Crystal; System; Functional; Remark; Result
atomic N adsorbed on Al-terminated θ-CuAl2(001); -; r2SCAN+rVV10//rev-vdW-DF2; the same calculation in rev-vdW-DF2 missed its lab check; formation energy (reference species: NH3(g), H2(g)) -0.62 eV
the aqueous cleavage of the Si-Si bond of SiH(OH)-SiH2 in the ring SiH(OH)(SiH2)3 (a cluster model of amorphous silicon) by water; 3 further explicit waters, in pure water, direct path with no adduct; DLPNO-CCSD(T)/CBS//B3LYP-D4 plus ωB97M-V/SMD solvation; this method missed its lab check; "Δ‡G at 25 °C (greatest increase from the reactants or any preceding local minimum) 75.3 kJ/mol; log10 of the per-bond transition state theory rate in s⁻¹ at 25 °C in pure H2O -0.4"
splitting of surface-bound HF into adsorbed fluorine and hydrogen atoms on Si-terminated TaSi2(10-12); -; RPBE//rev-vdW-DF2; not checked against measurements; reaction energy relative to isolated adsorbed species, without coadsorbate interactions -1.17 eV
wurtzite-type Al0.67Sc0.33N with magnesium substituted on 8.33% and titanium on 8.33% of the cation sites; zero pressure, one Al24Sc16Ti4Mg4N48 SQS; r2SCAN; not checked against measurements; "lattice parameter a 3.323 Å; unit-cell edge c 4.957 Å"